Computed values

| formula | case | theory | remark | segregation energy from the film's middle (negative if favorable) [eV per Zr] |
|---|---|---|---|---|
| slab model of the monoclinic HfO2 (-111) surface (P21/c, free-standing, 6 cation layers) | bare, doped with 1 Zr for Hf per 44 Å² cell, dopants in the second cation layer | r2SCAN+rVV10 | this method missed its lab check | -0.003 |